Calculated properties

Compound	Space group	System	Theory	Remark	Result
YBi2S4Cl	No. 12	at 1.5 GPa	HSE06	-	calculated minimum direct band gap 2.845 eV
AgMgCl3	No. 162	-	PBE0	doubtful: it includes the strain energy of another functional's geometry	ΔE (vs. R-3 phase) 17.00 meV atom⁻¹
Sn3In3Au4Sb2	No. 160	+1% biaxial strain in the (0001) plane	HSE06	-	calculated band gap 0.0 eV
PbRh2Cr	No. 139	-	GGA-PBEsol	doubtful	MAE (positive for easy axis) -0.069 meV atom⁻¹; uniaxial magnetocrystalline anisotropy constant K_u (positive for easy axis) -0.713 MJ/m³
ZrHf3S7Se	No. 156	-	HSE06+D3(BJ)	-	calculated band gap 1.2 eV
Sn2MoS5Se	No. 156	-	rev-vdW-DF2	-	ΔE_f -0.5 eV atom⁻¹
1T-hafnium disulphide	-	-1% uniaxial strain along [0001]	LDA	-	hole effective mass (harmonic mean over directions) 0.763 m0
NiO2F	No. 20	-	GGA-PBEsol	-	lowest q = 0 optical phonon frequency ν_opt (minus sign if imaginary) 123.0 cm-1